Sn2BiNbO6, sheet, +1.6% biaxial strain in its plane; PBEsol; IP: 5.51 eV
8H-silicon carbide, +0.5% uniaxial strain along [1-100]; PBE; average strain perpendicular to the loading direction: -0.070 %
Sn2GeSe6 (P-31m), +2.4% biaxial strain in the (0001) plane; r2SCAN0; calculated minimum direct band gap: 2.006 eV
GaAl4As5 (Imm2), -0.5% uniaxial strain along [001]; LDA; average volume per atom: 22.4 A^3/atom
AlFe3Zr2 (P63/mmc); PBE; maximum atom-resolved spin moment: 1.560 μB
CCr2HfN2 (I4/mmm); PBEsol (remark: not the ground state); density: 9.016 g/cm3; avg. NN distance r_NN: 2.018 Å; lattice parameter a: 3.084 Å; unit cell dimension c: 12.49 Å; average Cr-site bond length (6 nearest neighbors): 2.132 Å
AgAl (R-3m), started as CuPt type; PW91 (remark: doubtful); mean magnitude of the group velocity on the Fermi surface: 9.266 10⁵ m/s
BrHg2P (R3m), +1.5% biaxial strain in the (0001) plane; PBE+D3(BJ); lattice parameter a: 4.394 Å; unit cell dimension c: 21.81 Å; density: 6.996 g/cm3; avg. NN distance r_NN: 2.588 Å; minimum first-shell coordination distance d_min of P: 2.439 Å; distance from phosphorus to the furthest atom in its first coordination sphere: 2.542 Å
HfO6RuSr2 (C2/m); r2SCAN; DOS near E_F (about ±0.2 eV): 0.278 states/eV per atom; spin polarization near E_F: -100 %; maximum atom-resolved spin moment: 1.451 μB
ZrPtS2Se2, sheet, +3% uniaxial strain in its plane, at right angles to a shortest lattice vector; PBE; lattice parameter a: 3.675 Å; cell parameter along the b axis: 6.232 Å; avg. NN distance r_NN: 2.493 Å; distance between the outermost atomic planes: 3.266 Å; minimum first-shell coordination distance d_min of Zr: 2.509 Å; distance from zirconium to the furthest atom in its first coordination sphere: 2.775 Å
Mo2NbW (Imm2); PBE; DOS near E_F (about ±0.2 eV): 0.467 states/eV per atom; mean magnitude of the group velocity on the Fermi surface: 7.571 10⁵ m/s
AlInN2 (R3m); PBE0@PBE; calculated band gap: 2.39 eV; vs measured: Al0.5In0.5N (alloy, wurtzite, P63mc): optical gap 2.56 eV (film, sputtered on sapphire, degenerate n-type 10^20-10^21 cm-3, Burstein-Moss shifted)